First-principles data

1. the aqueous cleavage of the Si-N bond of Si(NH2)F2-NH2 (a cluster model of silicon nitride) by HF with H3O⁺, 3 further explicit waters, etchant at 1 mol/L, its parts already together, associative path: LC-ωPBE-D3(BJ)/SMD//B3LYP-D4 (remark: this method missed its lab check) Gibbs energy of the fifth intermediate relative to the separated reactants (adduct, 25 °C) -125.4 kJ/mol, Gibbs energy of the fifth transition state relative to the separated reactants (Si-N breaks, 25 °C) -59.6 kJ/mol, Gibbs energy of the product complex relative to the separated reactants (25 °C) -142.8 kJ/mol
2. the aqueous cleavage of the Si-N bond of Si(NH2)3-NHSiF3 (a cluster model of silicon nitride) by water (helped by H3PO4), 3 further explicit waters, etchant at 1 mol/L, associative path: ωB97M-V/SMD//B3LYP-D4 (remark: this method missed its lab check) Gibbs energy of the fifth intermediate relative to the separated reactants (adduct, 25 °C) -8.2 kJ/mol, Gibbs energy of the sixth transition state relative to the separated reactants (Si-N breaks, 25 °C) 2.9 kJ/mol, Gibbs energy of the product complex relative to the separated reactants (25 °C) -89.7 kJ/mol